Computed values

Compound, System, Theory, Remark, Total in-plane IR intensity per cell (both components added) [km/mol]
(101) surface of α-cristobalite SiO2 with 4.9 Q³ silanols/nm², "band of the bend of OH bonded to Si (the lower in wavenumber of 2 such; 3 modes per cell) at the reacting site after the step In-O-H* + HfCl4 → In-O-HfCl3* + HCl (earlier: InMe3 binds at O-H and loses Me as CH4, then H2O replaces the grafted group's Me with OH, releasing CH4 (twice)), lateral cell size 1.6 nm²", GGA-PBEsol, "not checked against measurements; another conformer than in r2SCAN+rVV10; the product may have lower forms; rough, from few k-points", 510